Computed values

Compound & Space group & Theory & Result \\
\hline
ScAsSe3 & No. 11 & DFT (r2SCAN) & heat of formation -1.00 eV atom⁻¹ \\
Ba2Bi2O2Te2S & No. 12 & hybrid DFT (HSE06) & V/N 28.5 Å³/atom \\